First-principles data

Task: estimate the MEAM (force field) result for CoNi5Al2 (I4/mmm).
Answer: transverse speed of sound in a polycrystal 3.580 km/s and elastic Debye temperature 527.2 K

Task: estimate the DFT-PBEsol result for Ta2SbAsO10 (P-4).
Answer: transverse speed of sound in a polycrystal 2.800 km/s and elastic Debye temperature 392.8 K

Q: What does PET-OMat-S (machine-learned potential) give for Ir6Zn3ZrAl2 (Immm)?
A: The transverse speed of sound in a polycrystal is 2.627 km/s and the elastic Debye temperature is 357.7 K.

Task: estimate the PET-OMAD-S (machine-learned potential) result for Ag3InGa2O6 (C2/m).
Answer: transverse speed of sound in a polycrystal 2.444 km/s and elastic Debye temperature 350.2 K

Task: estimate the DFT-PBEsol result for InGaAlBAsN3 (P1).
Answer: transverse speed of sound in a polycrystal 3.655 km/s and elastic Debye temperature 522.1 K

Q: What does HISS give for Ga5NAs4 (I-4)?
A: The transverse speed of sound in a polycrystal is 3.295 km/s and the elastic Debye temperature is 403.8 K.

Q: What does DFT-PBEsol give for Al7P6As (R3m)?
A: The transverse speed of sound in a polycrystal is 4.177 km/s and the elastic Debye temperature is 503.6 K.

Task: estimate the PET-MAD-S 1.6+D3(BJ) (machine-learned potential) result for Po3Se2S4 (P1).
Answer: transverse speed of sound in a polycrystal 1.414 km/s and elastic Debye temperature 155.2 K

Task: estimate the PET-OMAD-S (machine-learned potential) result for Ag2AlBTeSe3 (P1).
Answer: transverse speed of sound in a polycrystal 1.889 km/s and elastic Debye temperature 223.8 K

Task: estimate the DFT (r2SCAN) result for ordered Ga0.5Al0.5P (Pmm2).
Answer: transverse speed of sound in a polycrystal 4.126 km/s and elastic Debye temperature 499.0 K

Q: What does DFT-PBEsol give for K7NaSe4 (P-43m)?
A: The transverse speed of sound in a polycrystal is 1.832 km/s and the elastic Debye temperature is 185.4 K.

Q: What does DFT-PBEsol give for ordered AlP0.25As0.75 (R3m)?
A: The transverse speed of sound in a polycrystal is 3.474 km/s and the elastic Debye temperature is 409.1 K.

Task: estimate the DFT-PBEsol result for B7NP6 (I-4m2).
Answer: transverse speed of sound in a polycrystal 6.750 km/s and elastic Debye temperature 1007 K

Q: What does PET-OMat-S (machine-learned potential) give for ordered Ta0.5Nb0.5N (Amm2)?
A: The transverse speed of sound in a polycrystal is 3.928 km/s and the elastic Debye temperature is 588.5 K.

Task: estimate the WC result for Li2MgBr2Cl2 (Cmmm).
Answer: transverse speed of sound in a polycrystal 2.213 km/s and elastic Debye temperature 264.2 K

Task: estimate the PET-OMat-S (machine-learned potential) result for Zn2Ga2Sn2Bi5Sb (C2).
Answer: transverse speed of sound in a polycrystal 1.557 km/s and elastic Debye temperature 158.4 K

Q: What does MACE-MPA-0 (machine-learned potential) give for Ba4Sc4As3P (I4mm)?
A: The transverse speed of sound in a polycrystal is 1.760 km/s and the elastic Debye temperature is 182.2 K.

Task: estimate the PET-OMAD-S (machine-learned potential) result for MgY3GaSi (I4/mmm).
Answer: transverse speed of sound in a polycrystal 2.091 km/s and elastic Debye temperature 245.9 K

Q: What does DFT-PBEsol give for Fr2MgTe2 (Ibam)?
A: The transverse speed of sound in a polycrystal is 1.001 km/s and the elastic Debye temperature is 94.06 K.

Q: What does MACE-MPA-0 (machine-learned potential) give for Ir2SbAsSe2 (P2_1)?
A: The transverse speed of sound in a polycrystal is 2.769 km/s and the elastic Debye temperature is 342.3 K.

Q: What does MACE-MPA-0 (machine-learned potential) give for Ni6BiSb (Cmmm)?
A: The transverse speed of sound in a polycrystal is 2.131 km/s and the elastic Debye temperature is 300.6 K.

Task: estimate the DFT-PBEsol result for In3P2As (Imm2).
Answer: transverse speed of sound in a polycrystal 2.446 km/s and elastic Debye temperature 273.3 K

Q: What does DFT (LDA) give for AlB3P2Sb2 (Cmm2)?
A: The transverse speed of sound in a polycrystal is 4.072 km/s and the elastic Debye temperature is 527.5 K.

Task: estimate the DFT (LDA) result for SnZn3Se2Te2 (Amm2).
Answer: transverse speed of sound in a polycrystal 1.940 km/s and elastic Debye temperature 217.9 K

Task: estimate the PET-OMAD-S (machine-learned potential) result for Sn3Ge3Se2S2Te2 (Cm).
Answer: transverse speed of sound in a polycrystal 1.854 km/s and elastic Debye temperature 210.9 K

Q: What does PET-OMAD-S (machine-learned potential) give for Sc4Ga7Si (Cm)?
A: The transverse speed of sound in a polycrystal is 2.186 km/s and the elastic Debye temperature is 281.3 K.

Q: What does hybrid DFT (HSE06) give for Ba2BiSbO5 (P21)?
A: The transverse speed of sound in a polycrystal is 1.802 km/s and the elastic Debye temperature is 226.2 K.

Task: estimate the MACE-MPA-0 (machine-learned potential) result for BaSrSnTe3 (C2/m).
Answer: transverse speed of sound in a polycrystal 1.871 km/s and elastic Debye temperature 182.2 K

Task: estimate the DFT (r2SCAN) result for In2AlGaTe6 (P1).
Answer: transverse speed of sound in a polycrystal 1.666 km/s and elastic Debye temperature 168.7 K

Q: What does DFT-PBEsol give for Ba5SrTe2Se4 (C2/m)?
A: The transverse speed of sound in a polycrystal is 2.047 km/s and the elastic Debye temperature is 204.7 K.

Task: estimate the PET-OMAD-S (machine-learned potential) result for Al6N2P2SbAs (P1).
Answer: transverse speed of sound in a polycrystal 3.583 km/s and elastic Debye temperature 456.5 K

Q: What does DFT-PBEsol give for Na2Mg2SbAs (P4mm) ((1,1) superlattice)?
A: The transverse speed of sound in a polycrystal is 2.379 km/s and the elastic Debye temperature is 269.6 K.